[optB88-vdW] gamma-TeO2 (No. 19), sheared by +6.75% between the [010] and [100] axes: hole mass (harmonic mean over directions) = 3.776 m_e
[r²SCAN+rVV10] ordered BiGaTe1.5S1.5 (No. 6) (remark: doubtful: the gap is so narrow that the bands may be inverted): hole mass (harmonic mean over directions) = 0.425 m_e
[r²SCAN+D3(BJ)] C16H16N2Te4 (No. 2): hole mass (harmonic mean over directions) = 2.628 m_e
[rev-vdW-DF2] Cl6 Ga1 Tl1 (No. 5) (remark: doubtful): hole mass (harmonic mean over directions) = 2.496 m_e
[PBEsol] Ge1 O4 Sc2 (No. 166), under 1.5 GPa: hole mass (harmonic mean over directions) = 2.169 m_e
[PBEsol] SrZrO3 (Cmcm), +5.4% shear strain between [100] and [001] (remark: doubtful): hole mass (harmonic mean over directions) = 1.916 m_e
[r2SCAN] Cd4 Pb1 S5 (No. 160): hole mass (harmonic mean over directions) = 1.219 m_e
[EV93] C6H22Br4N2Sn (No. 2), under 1 GPa: hole mass (harmonic mean over directions) = 2.821 m_e
[r²SCAN+rVV10] La2WO6 (Pmn21): hole mass (harmonic mean over directions) = 2.677 m_e
[LDA] C3H9ClSi (No. 11) (remark: doubtful): hole mass (harmonic mean over directions) = 2.056 m_e
[r2SCAN] As2 Bi1 Ca4 Mg2 Sb1 (No. 8), [001] axis strained uniaxially by +1%: hole mass (harmonic mean over directions) = 0.458 m_e
[PBEsol] ordered Cd0.25Zn0.5Hg0.25Se (No. 82): hole mass (harmonic mean over directions) = 0.103 m_e